Simulation summary

B3LYP-D4/C-PCM with 12 explicit outer waters run on triply charged cation [Sc(NH₂OH)(H₂O)₆]³⁺ in water, capped octahedral, singlet, ligand bound by 1 O on N, protonated at amine N; ligand, in any protonation state: hydroxylamine (remark: a structure keeps a stray imaginary mode) finished: mean bond length from Sc to the ligand's O on N = 2.118 Å, ⟨r(Sc–OH2)⟩ = 2.205 Å, number of hydrogen bonds donated to outer-sphere water molecules = 11, number of solute–outer water hydrogen bonds with the solute as acceptor = 1